hydroxylated monoclinic ZrO2(001), with 7.5 bridging OH per nm², after adsorbing 3.7 HF per nm², 1.07 nm² cell by r2SCAN+rVV10 (remark: from a provisional projection) → mean H-O ICOHP (added H bonded to 1 O) -9.28 eV, mean H-O bond order ICOBI (added H bonded to 1 O) 0.78
hydroxylated, reconstructed SrO-terminated (001) surface of tetragonal SrTiO₃, with OH bridging two Sr and lattice OH, after adsorbing 5.0 HCl per nm², 1.21 nm² supercell by r2SCAN+rVV10 (remark: a rebuilt layer, which a real surface needn't reach; from a provisional projection) → mean H-O ICOHP (added H bonded to 1 O) -9.31 eV, mean H-O bond order ICOBI (added H bonded to 1 O) 0.77
fluorinated anatase TiO₂(001) carrying 4.7 atop F per square nanometre, after uptake of 3.1 HF per square nanometre, 1.28 nm² supercell by r2SCAN+rVV10 (remark: a rebuilt layer, which a real surface needn't reach; from a provisional projection) → mean H-O ICOHP (added H bonded to 1 O) -9.15 eV, mean H-O bond order ICOBI (added H bonded to 1 O) 0.75
MgO(111) (hydroxylated, initial bridging OH: 13.1 nm⁻², HCl adsorbed: 8.7 nm⁻²), 0.92 nm² supercell by r2SCAN+rVV10 (remark: a rebuilt layer, which a real surface needn't reach; from a provisional projection) → mean H-O ICOHP (added H bonded to 1 O) -8.95 eV, mean H-O bond order ICOBI (added H bonded to 1 O) 0.72